DFT results

rhombohedral Mg3ZnO4 (R-3m, No. 166) (-0.5% uniaxial strain along [0001]) was studied in PBE (remark: doubtful), where its uniaxial stress (+ tensile, − compressive) equals -1.135 GPa.
Within PBE, tetragonal LiCu2P2 (I4/mmm, No. 139) (+2.4% uniaxial strain along [001]) (remark: doubtful) is found to have a uniaxial stress (+ tensile, − compressive) of 3.448 GPa.
Within PBEsol, Co3NiCu (R3m) (+1.6% uniaxial strain along [0001], other dimensions held) (remark: doubtful) is found to have a uniaxial stress (+ tensile, − compressive) of 6.149 GPa.
Within GFN1-xTB (tight binding), InGa3O6 (R3) (+0.75% uniaxial strain along [0001]) is found to have a uniaxial stress (+ tensile, − compressive) of 1.100 GPa.
Within LDA, orthorhombic GeSe (-4.5% uniaxial strain along [001]) is found to have a uniaxial stress (+ tensile, − compressive) of -1.244 GPa.
Within PBE, orthorhombic Ga2AlInSb4 (Pmm2, No. 25) (+1.5% uniaxial strain along [010]) is found to have a uniaxial stress (+ tensile, − compressive) of 0.964 GPa.
monoclinic Ge3Si3N8 (C2, No. 5) (-4.5% uniaxial strain along [001], other dimensions held) was studied in PBEsol, where its uniaxial stress (+ tensile, − compressive) equals -15.00 GPa.
Sr2CuO3 (Immm) (+1.5% uniaxial strain along [010]) was studied in PBE (remark: doubtful), where its uniaxial stress (+ tensile, − compressive) equals 2.086 GPa.
Within PBEsol, tetragonal HgBa2CuO4 (P4/mmm, No. 123) (+1% uniaxial strain along [100]) (remark: doubtful) is found to have a uniaxial stress (+ tensile, − compressive) of 1.010 GPa.
Within vdW-DF-cx, monoclinic BiSbTe3 (P2/m, No. 10) (+3% uniaxial strain along [010], other dimensions held) is found to have a uniaxial stress (+ tensile, − compressive) of 1.955 GPa.
hexagonal Zn5Ga (P-6m2, No. 187) (-3% uniaxial strain along [1-100]) was studied in WC, where its uniaxial stress (+ tensile, − compressive) equals -4.116 GPa.
Within r2SCAN, Sr2HfTiO6 (Amm2) (+2.4% uniaxial strain along [100], other dimensions held) is found to have a uniaxial stress (+ tensile, − compressive) of 7.351 GPa.